Computed values

LaCu₄AsP₂ in P4/nmm, No. 129, neutral missing As atom (VAs), 32-atom simulation cell, with respect to the elemental phases | r²SCAN | formation energy 2.11 eV
CsCl-type VRu, vanadium-site Lu (Lu_V), site fraction 1/16 | r²SCAN (remark: doubtful) | density of states within about 0.4 eV of the Fermi energy 1.370 states/eV per atom
SnGeSSe₃ in P3m1, No. 156, neutral antisite Ge on the Sn sublattice (GeSn) (next to 3 S and 3 Se), supercell of 36 atoms | r2SCAN+D3(BJ) | average displacement of first-nearest-neighbor atoms away from the defect site -0.115 Å | maximum host-atom displacement 0.126 Å
In₄Ga₂PAs₅ in C2, No. 5, In-site Pb (PbIn) (next to 3 As and 1 P), site fraction 1/12 | GGA-PBEsol (remark: doubtful) | substitutional energy 1.12 eV
antifluorite Mg₂Ge, neutral antisite Ge on the Mg sublattice (GeMg), supercell of 24 atoms, under germanium-rich conditions | LDA | formation energy 0.75 eV
InAl₅Sb₆ in P3m1, No. 156, In-site Sn (SnIn), site fraction 1/4 | HSE06 (remark: doubtful: it includes the strain energy of another functional's geometry) | substitutional energy 1.25 eV
(1 0 0)-oriented HgZn₄Te₅ surface in Imm2, No. 44, 4.3-Å-thick slab | HSE03 | conduction band minimum below the vacuum level 3.07 eV
LaCeCoNiN in Imma, No. 74 | GGA-PBEsol | cell volume per atom 17.6 Å3/atom
Hf₄VC₅ in I4/mmm, No. 139 | GGA-PBEsol | theoretical bandgap 0.00 eV
SrAu4Sb in F-43m | r²SCAN | density of states within about 0.4 eV of the Fermi energy 0.334 states/eV per atom
(1 1 0)-oriented Tl₂ReCl₂Br₄ surface in C2/m, No. 12, 17.2-Å-thick slab | HSE06 (remark: not the ground state) | theoretical bandgap 2.37 eV
Na2PdH4 in I4/mmm, (101) surface, 12.3 Å film | MACE-MPA-0 (machine-learned potential) | γ_surf 0.28 J/m^2
ScInGaN₃ in C2/m, No. 12, neutral interstitial H atom (Hᵢ), 24-atom simulation cell, with respect to the elemental phases | HSE06 (remark: doubtful: it includes the strain energy of another functional's geometry) | formation energy 2.21 eV
V₂RhPt₃ in Pmm2, No. 25 | HISS | density of states within about 0.2 eV of the Fermi energy 0.520 states/eV per atom
MoWPd₂Pt₂ in Pmm2, No. 25 | PET-OMat-S (machine-learned potential) | E_form -0.26 eV per atom
L12 Pt₃Ag | MS-B86bl | density of states within about 0.4 eV of the Fermi energy 0.861 states/eV per atom
Mg₅Zn₇Ge₆O₂₄ in P1, No. 1 | TASK | theoretical bandgap 4.62 eV
Ga₃PAsSb in Pm, No. 6, Ga-site Si (SiGa) (site 6 of 6), site fraction 1/12 | HSE06 | theoretical widest gap in the density of states around E_F 0.419 eV | theoretical E_gap (HOMO-LUMO) 0.000 eV
SrMg₅Zn₂ in Immm, No. 71, Mg-site Cu (CuMg) (10-fold site), site fraction 1/15 | GGA-PBEsol | density of states within about 0.4 eV of the Fermi energy 0.479 states/eV per atom
NbW₄S₁₀ in Cm, No. 8 | LDA | density of states within about 0.4 eV of the Fermi energy 0.247 states/eV per atom
MnCoNi2 in P4/mmm, Ti substituting for Mn, 1 in 8 | r2SCAN+rVV10 (remark: doubtful) | density of states within about 0.4 eV of the Fermi energy 0.624 states/eV per atom | spin polarization P close to the Fermi level -43.82 % | net spin magnetic moment per cell 49.21 μB | maximum atom-resolved spin moment 3.629 μB
1T-ZrTe₂ in P3̄m1, No. 164 | LDA | density of states within about 0.4 eV of the Fermi energy 0.349 states/eV per atom
Ni6AuAg3InSn in P3m1 | GGA-PBEsol | E_form 0.06 eV per atom
Sc4InAl, (11-20) film, about 7 Å thick, with Cd for the outermost Al | LDA | theoretical bandgap 0.00 eV